{"formula": "α-cristobalite SiO₂(101) surface with 4.9 single silanols/nm²", "case": "etch step (*NH)Si(CH3)3 + HF(g) → *NH2 + SiF(CH3)3(g) (HF breaking the last Si-N back bond), lateral cell size: 1.63 nm²", "xc": "rev-vdW-DF2//r²SCAN+rVV10", "remark": "not checked against measurements; a proton is already shared or passed in the adsorbed state", "adsorption energy before reaction (negative if bound) [eV]": -0.83}
{"formula": "zinc-blende SiC", "case": "P_Si–Hᵢ, 3C polytype, charge 0, C3v symmetry, local vibrational mode: the 3rd highest of 4 found about its light atoms, mostly of atoms other than the defect's H and P, 2-fold degenerate, in a phonon gap", "xc": "DFT (r2SCAN)", "remark": "its lab check passed, but had no case like this; the defect has a further local mode, which wasn't calculated", "harmonic wavenumber [cm-1]": 716}
{"formula": "Al(CH₃)₂/IrAl(110) adsorption system (Al/Ir-terminated, 2.9 CH₂CHCH₂/nm² preadsorbed)", "case": "periodic surface cell of 1.02 square nanometres", "xc": "RPBE//rev-vdW-DF2", "remark": "the same calculation in rev-vdW-DF2 missed its lab check on clean surfaces", "formation energy (against Al(s), CH4(g) and H2(g)) [eV]": 0.59, "change in adsorption energy from the clean surface (positive if weaker) [eV]": 0.33}
{"formula": "aqueous-phase [Ca(NO₃)(OH)(H₂O)₄]", "case": "octahedral, singlet, ligand bound by 1 O; ligand, in any protonation state: nitrate", "xc": "B3LYP-D4/C-PCM with 12 explicit outer waters", "remark": "a species may have a lower form", "mean bond length from Ca to the ligand's O [Å]": 2.389, "mean bond length from Ca to hydroxide [Å]": 2.280, "mean bond length from Ca to water [Å]": 2.393, "number of hydrogen bonds donated to the outer waters": 7, "number of hydrogen bonds accepted from the outer waters": 5}
{"formula": "reaction Ni(tmeda)Cl2* → Ni(CH3N(CH2)CH2CH2N(CH3)CH3)Cl2* + H* on Al/Ni-terminated NiAl(110) precovered with 7.3 CH3 per nm²", "case": "1.64 nm² cell, tmeda: tetramethylethylenediamine", "xc": "RPBE//rev-vdW-DF2", "remark": "may be bound too weakly, as this method favours another spin; further bonds break past the saddle; the reactant is unbound in this method, so this means little", "activation barrier from the adsorbed reactant [eV]": 1.44}
{"formula": "reaction Ru(acac)2(CO)2(g) + 3/2 HCHO(g) → Ru(s) + 3 C2H2(g) + 15/2 CO(g) + 11/2 H2(g)", "case": "acac: acetylacetonate", "xc": "CCSD(T) with measured sublimation enthalpies", "reaction enthalpy at 298 K [eV]": 11.42}
{"formula": "bare Mo(110)", "case": "band of the bend of SiH bonded to three Mo (the higher in wavenumber of 2 such; one mode per cell) at the reacting site before the step Cl* + SiH3* → SiH3Cl (earlier: SiH3Cl dissociates at its bond to Cl), 1.1 nm² cell", "xc": "rev-vdW-DF2", "remark": "such values missed their lab check in r2SCAN+rVV10", "harmonic wavenumber [cm-1]": 625}
{"formula": "wurtzite AlN with Fe on 4.17% of the cation sites", "case": "stress-free, one quasi-random Al46Fe2N48 cell, uniform polarization reversal through the layered hexagonal structure", "xc": "r²SCAN+rVV10", "remark": "this method missed its lab check; real films switch at far lower fields", "intrinsic coercive field from the path's steepest slope (forward) [MV/cm]": 31.3, "intrinsic coercive field from the path's steepest slope (backward) [MV/cm]": 31.3}
{"formula": "fluorine substituting for oxygen in amorphous InGaZnO₄ generated with a cooling rate of 270 K/ps", "case": "site-averaged", "xc": "hybrid DFT (HSE06)", "remark": "a learned potential made the glass; not checked against measurements; the sites that gave a value needn't be typical", "Fermi level, counted upwards from the conduction band minimum, at which the ion takes two electrons and parts into a neutral O vacancy and a distant ion (charge +1) [eV]": 0.52}
{"formula": "amorphous Ga2O3", "case": "Ga atom (bonded to 4 O; to 5 O without the defect; 2.47 Å from the defect) at an O vacancy (charge 0; the missing O was bonded to 4 Ga; nearest metals Ga at 1.2 Å, Ga at 1.7 Å, Ga at 2.2 Å, Ga at 2.5 Å and Ga at 3.5 Å)", "xc": "DFT (r2SCAN)", "remark": "such values missed their lab check; a learned potential made the glass", "quadrupole coupling C_Q of ⁷¹Ga [MHz]": -22.5, "field-gradient asymmetry η": 0.64}
{"formula": "Pca2₁ Hf₀.₅Zr₀.₅O₂ with 6.25% Lu on cation sites, compensated by vacancies on 1.56% of O sites", "case": "(111) film with ε_xx = ε_yy = 0% in the film plane, one Hf₁₅Zr₁₅Lu₂O₆₃ SQS supercell, homogeneous reversal, former spacer layers carrying the polarization afterwards and former polar layers acting as spacers", "xc": "r²SCAN+rVV10", "volume per cation site (at the transition state) [Å³]": 33.66, "computed band gap (at the transition state) [eV]": 4.13}
{"formula": "bare monoclinic HfO₂(1̄11) slab", "case": "one impact of a neutral 25 eV Br atom, θ = 0° from the surface normal, impact parameter b = 0.80 Å (O, depth 1.2 Å) and 1.59 Å (Hf, depth 1.2 Å), T_slab = 0 K, depth = 0 at the topmost host atom, negative above", "xc": "r²SCAN molecular dynamics", "remark": "one trajectory, not a mean", "gain in potential energy (at 46.7 fs) [eV]": 10.89, "gain in potential energy (at 58.6 fs) [eV]": 8.25, "gain in potential energy (at 123.7 fs) [eV]": 17.18, "gain in potential energy (at 192.7 fs) [eV]": 11.62, "gain in potential energy (at 279.2 fs) [eV]": 8.65, "gain in potential energy (at 362.5 fs) [eV]": 8.40}